DFT results

GGA-PBEsol predicts that PtMn (space group P4/mmm) (+1.6% uniaxial strain along [001]) has a net spin moment of 0.00 μB per atom.

optPBE-vdW gives the Ir-Ni-Au compound Ir$_{2}$NiAu$_{2}$ (space group R$\bar{3}$m) a net spin moment of 0.03 μB per atom.

GGA-PBEsol predicts that L21 MnFe$_{2}$Ga (space group Fm$\bar{3}$m) (remark: not the ground state) has a net spin moment of 0.51 μB per atom.

PBEsol+SOC predicts that the Hf-Co-Al-In compound Hf$_{3}$Co$_{6}$Al$_{2}$In (space group Immm) has a net spin moment of 0.25 μB per atom.

HSEsol gives the Co-Cu-Pt compound CoCuPt$_{8}$ (space group Cmmm) a net spin moment of 0.55 μB per atom.

GGA-PBEsol gives the Mn-Nb-Al compound MnNbAl (space group P6$_{3}$/mmc) a net spin moment of 0.67 μB per atom.

r²SCAN predicts that the Fe-Pd-Pt compound FePdPt$_{2}$ (space group P4/mmm) (under uniaxial strain of +1.5% in the [110] direction) has a net spin moment of 1.17 μB per atom.

HSE predicts that Ag$_{2}$CdVS$_{2}$Te$_{2}$ (space group Fmm2) has a net spin moment of 0.13 μB per atom.

HSE predicts that NaGaVO4 (space group I-4) has a net spin moment of 0.14 μB per atom.

r²SCAN-L gives the Ti-Pd-Al compound Ti$_{2}$PdAl$_{3}$ (space group R$\bar{3}$m) a net spin moment of 0.35 μB per atom.

PBEsol+SOC gives the Zr-Fe-Zn compound Zr$_{2}$FeZn (space group P4/mmm) a net spin moment of 0.11 μB per atom.

GGA-PBEsol predicts that Sc4TiVPd6 (space group C2/m) has a net spin moment of 0.25 μB per atom.